Formula	Space group	Theory	Remark	E_mix (ref. InAl2P2As and InGa2P2As, both Imm2) [meV atom⁻¹]
monoclinic In2AlGa3P4As2	C2, No. 5	optB88-vdW	doubtful: it includes the strain energy of another functional's geometry	-2.150